First-principles data

Crystal & Space group & Case & Functional & Remark & Quadrupole coupling constant CQ(²⁷Al) [MHz] & Integrated spin magnetization in the atom's Voronoi volume [electrons] \\
\hline
alpha-Al2O3 & R-3c & Ga on Al's site next to Ge on Al's site, charge 0, spin 1/2, about C3 symmetry, nucleus: Al with 6 O at 1.84 to 1.98 Å, 3.59 Å from the atom with the most spin, mean of 3 alike & PBEsol on HSE06 geometries & this charge is never the stable one & 2.26 & 0.003 \\
wurtzite AlN & P6_3mc, no. 186 & Y_Al-Zn_Al, charge +1, spin 1, about C1 symmetry, nucleus: Al with 4 N at 1.87 to 1.91 Å, 4.34 Å from the atom with the most spin & DD-PBE0 on HSE06 geometries & - & 5.06 & -0.003 \\